Crystal & Symmetry & Method & Result & experiment \\
\hline
Ag5In3O4 & Cmmm, No. 65 & PBE & density 7.425 g/cc; ⟨d_NN⟩ 2.348 Å; unit-cell edge length a 6.426 Å; unit-cell edge length b 7.762 Å; length of lattice vector c 8.499 Å; mean Ag-site bond distance (CN = 2) 2.488 Å & - \\
oxygen (O) & P3221, No. 154 & r2SCAN+D3(BJ) & density 2.294 g/cc; ⟨d_NN⟩ 1.431 Å; length of lattice vector c 3.064 Å; mean O-site bond distance (CN = 2) 1.431 Å & O2 (solid): density = 1.542 g/cm³ (4.2 K) \\
moly disulfide (MoS2) & P21/m, No. 11 & r2SCAN+D3(BJ) & density 4.886 g/cc; ⟨d_NN⟩ 2.405 Å; unit-cell edge length a 5.700 Å; unit-cell edge length b 3.208 Å; length of lattice vector c 11.95 Å; angle β between the conventional lattice vectors a and c 95.47 deg & MoS2 (hexagonal, P63/mmc): density = 5060 kg/m³ (298 K) \\
Ca3GeSe4 & Pmmm, No. 47 & r2SCAN & density 4.161 g/cc; ⟨d_NN⟩ 2.915 Å; unit-cell edge length a 4.152 Å; unit-cell edge length b 5.877 Å; length of lattice vector c 8.321 Å; mean Ge-site bond distance (CN = 6) 2.908 Å & - \\